Computed values

At the DFT (r2SCAN) level, monoclinic Ga2Si2O7 (C2/m) shows a formation energy of -2.5 eV/atom.
According to r²SCAN shifted to the HSE06 gap, triclinic K4(H3AsO4)(HSO4)2(SO4) (P-1) has a refractive index at 589 nm (at 38° from c) of 1.51, a refractive index at 589 nm (at 37° from a) of 1.53 and a refractive index at 589 nm (at 8° from b) of 1.54.
According to DFT (r2SCAN), Y2Mn2Ga2C (C2/m) has a nearest neighbours (Mn–C) of 1.95 Å, a nearest neighbours (Y–C) of 2.50 Å and a nearest neighbours (Ga–Ga) of 2.55 Å.
According to r²SCAN + spin-orbit coupling, tetragonal KMnP (P4/nmm) has a magnetic anisotropy constant of 0.33 MJ/m³ and a magnetic anisotropy energy of 0.14 meV per magnetic atom.
According to DFT (r2SCAN), TiCoAl2 (Cmcm) has a resistivity times mean free path along worst axis of 20.8 ×10⁻¹⁶ Ω m².
According to DFT (r2SCAN), orthorhombic Ti2AuIn (Pmmn) has a volume of 18 Å³/atom.
According to r²SCAN+rVV10, triclinic C16H16O5S (P-1) has a hole mass (at 2° from [10−1]) of 5.2 m_e and a hole mass (at 11° from [101]) of 42 m_e.
According to DFT (r2SCAN), tetragonal TiV2Cr (P4/mmm) has a field gradient Vzz (Ti) of -0.12 ×10²¹ V/m², a field gradient's asymmetry (Ti) of 0.00, a quadrupole coupling size (Ti) of 0.714 MHz, a highest NQR line (Ti) of 0.153 MHz, a field gradient Vzz (V) of 0.61 ×10²¹ V/m² and a field gradient's asymmetry (V) of 0.00.
At the DFT (r2SCAN) level, B2 YMg (Pm-3m) shows a nearest neighbours (Y–Mg) of 3.30 Å.
According to r²SCAN+rVV10 shifted to the HSE06 gap, monoclinic Ga2Te2Se (Cc) has a calculated onset above band gap of 0.27 eV, an onset of direct absorption at 10 per μm of 2.67 eV, a direct absorption at 589 nm of 0.26 per μm and an efficiency of an ideal solar cell 0.5 μm thick by direct absorption of 16.5 %.
At the hybrid DFT (HSE06) level, rhombohedral CoSbS2 (R-3m) shows a calculated band gap with spin-orbit coupling of 0.00 eV.
According to DFT (r2SCAN), orthorhombic Ag4AuBi (Pmma) has a states at the Fermi level of 0.25 per eV per atom.
According to r²SCAN+U, tetragonal K2VO(P2O7) (P4bm) has a shear modulus of 33.3 GPa, a Young's modulus of 83.3 GPa, a Poisson ratio of 0.25, a density of 2.85 g/cm³, a hydrostatic bulk modulus of 42.5 GPa and a universal anisotropy index of 2.6.
At the DFT (r2SCAN) level, La2RhPt7P (Amm2) (remark: metallic, and in good metals electrons carry most of the heat) shows a bulk over shear modulus of 2.73, a longitudinal sound speed of 4.25 km/s, a transverse sound speed of 2.11 km/s, a mean sound speed of 2.37 km/s, a Debye temperature of 267 K and a minimum lattice thermal conductivity of 0.68 W/(m K).
According to hybrid DFT (HSE06), SrPbSe2 (P4/mmm) has a calculated band gap of 1.3 eV.
At the DFT (r2SCAN) level, orthorhombic ZnBeSe2 (Pmn21) shows a quadrupole coupling size (Be) of 0.067 MHz and a highest NQR line (Be) of 0.035 MHz.